DFT results

Calculations on the point defect Cd_Zn in ZnMgSe2 [P-4m2] (alloy with an ordered atomic arrangement) with HSE06 yield a Cd–Se nearest-neighbour bond length for charge 0 of 2.61 Å and an off-centre displacement of the Cd atom at charge 0 of 0.01 Å.